Computed values

InGaZnO4 in No. 10, N_O–V_In center, Ga and Zn ordered in rows, charge +2, on the In site with 6 O at 2.15 to 2.21 Å and the O site with 1 Ga at 1.94 Å and 3 In at 2.21 to 2.23 Å, atom: In with 6 O at 2.10 to 2.45 Å, 2.3 Å from the defect
functional: PBEsol ΔSCF on r²SCAN geometries
remark: such values missed their lab check, which had only other elements
indium 3d core-electron binding energy minus its value at the same site in the defect-free lattice: 1.13 eV
In 3d core-level shift with respect to the site-averaged pristine bulk value: 1.11 eV